{"formula": "(001) Y2SiSe surface", "sg": "I41/amd, no. 141", "case": "thickness t = 8.6 Å", "xc": "r²SCAN", "DOS near EF (about ±0.2 eV) [states/eV per atom]": 0.112}
{"formula": "MgMn2P2O8F2", "sg": "P1", "xc": "EV93", "largest local magnetic moment (spin contribution) [μ_B]": 3.730}
{"formula": "Sc2Pd2Sn", "sg": "R-3m", "case": "(0001) surface, 14.7 Å film", "xc": "HSE06", "DOS near EF (about ±0.2 eV) [states/eV per atom]": 0.523}
{"formula": "Ag2ZnSiTe4", "sg": "I-4", "case": "Sb substituting for Si, 20% Sb", "xc": "GGA-PBEsol", "remark": "doubtful", "total magnetization of the cell [μ_B]": 0.241, "largest local magnetic moment (spin contribution) [μ_B]": 0.023}
{"formula": "Ca3TaN3", "sg": "Cmcm", "case": "(001) surface, 10.2 Å film", "xc": "HSE06", "surface energy per unit area [J m-2]": 0.8}
{"formula": "Ba3MgGe2", "sg": "Ibam, no. 72", "xc": "MACE-MPA-0 (machine-learned potential)", "G_Hill [GPa]": 8.79, "Young's modulus (Voigt–Reuss–Hill average) [GPa]": 22.98, "Poisson's ratio (Hill)": 0.308, "vL (polycrystal) [km/s]": 2.676, "polycrystalline shear wave velocity [km/s]": 1.410, "ΘD (elastic) [K]": 141.6}
{"formula": "(100) GdCr2Si2 surface", "sg": "I4/mmm, no. 139", "case": "thickness t = 7.6 Å", "xc": "GGA-PBEsol", "remark": "doubtful", "net magnetic moment μ [μB/atom]": 1.7}
{"formula": "Ti2Co3NiAl10", "sg": "Amm2, no. 38", "xc": "rVV10", "remark": "doubtful: it includes the strain energy of another functional's geometry", "alloy formation enthalpy from the I4/mmm parent compounds TiNi2Al5 and TiCo2Al5 [meV per atom]": -0.729}